{"formula": "ScSi", "sg": "Cmcm", "case": "(010) surface, outer planes as cut: Sc/Si/Si/Sc at depths of 0.0/0.6/2.2/2.7 Å, axes: 4.0 × 9.9 × 3.7 Å", "xc": "RPBE//rev-vdW-DF2", "remark": "not checked against measurements", "work function [eV]": 2.51}
{"formula": "AuAl2", "sg": "Fm-3m", "case": "fluorite-type structure, in tension along [110], other stresses relaxed", "xc": "DFT (PBEsol)", "true tensile stress at 15% strain [GPa]": 14.6, "true tensile stress at 17.5% strain [GPa]": 15.0, "true tensile stress at 20% strain [GPa]": 15.1, "true tensile stress at 22.5% strain [GPa]": 15.2, "true tensile stress at 25% strain [GPa]": 15.0}
{"formula": "gaseous PH2I⁺", "case": "doublet, cation of: iodophosphine", "xc": "ωB97X-D3(BJ)", "zero point energy (ZPE) [eV]": 0.483}
{"formula": "free pair of neutral yttrium and tantalum atoms", "case": "lowest electronic state found, relative to the separate atoms", "xc": "scalar-relativistic MP2", "remark": "not checked against measurements; lacks spin-orbit coupling, which matters here; less sure, as one determinant describes the pair poorly", "interaction energy at a separation of 2.2 Å [eV]": -2.613}